Calculated properties

pristine (100) face of MgO, ordered monolayer of the phosphonic acid C10H6F17O3P (R-PO(OH)2 → RPO3H* + H*, R = 1H,1H,2H,2H-perfluorodecyl, H* on a surface anion) by r2SCAN+rVV10 on rev-vdW-DF2 geometries (remark: not checked against measurements; a small difference, which magnifies errors; at one density or more, protons moved, so the layer isn't quite the equation's product; at one density or more, the molecules pull a cation off the surface, and may etch it) => reaction energy ΔEr per molecule inserted into the monolayer (from 3.25 to 3.79 molecules/nm², negative if downhill) -5.4 eV
cubic scandium sesquioxide, aluminum–nitrogen complex (Al_Sc–N_O), charge +4, C1 symmetry, local vibrational mode: the 3rd highest of 6 found about its light atoms by r2SCAN meta-GGA => mode kinetic energy fraction on the defect Al 0.44, normalized kinetic energy distribution (KED) weight in the mode for a neighboring O atom 1.74 Å away from the defect's Al 0.28, normalized kinetic energy distribution (KED) weight in the mode for a neighboring O atom 1.75 Å away from the defect's Al 0.22, angular deviation from ⟨110⟩ of the motion of the aluminum atom in the defect 1 °